Simulation summary

With DFT-r2SCAN, we obtain for fluorite-type cobalt disilicide (Fm3̄m) ((110)-plane biaxial strain: +1.6%) a wavenumber of the lowest-lying optical phonon at the Brillouin zone centre (negative if imaginary) of 321.5 cm⁻¹.
With DFT-PBEsol, we obtain for ordered Sn₀.₅Ge₂.₅N₄ (Pm) an average electron effective mass of 0.22 m_e.